hexagonal La₂O₃, Co substituting for La, charge +1, spin 5/2, about C3v symmetry, nucleus: La with 7 O at 2.32 to 2.72 Å, 3.35 Å from the atom with the most spin, mean of 3 alike by DD-PBE0 on HSE06 geometries (remark: hardly checked against measurements for such a metal; the isotropic part lacks core polarization) => ¹³⁹La isotropic hyperfine coupling constant 8.20 MHz, lanthanum-139 axial hyperfine parameter b (with A∥ = a + 2b) 1.99 MHz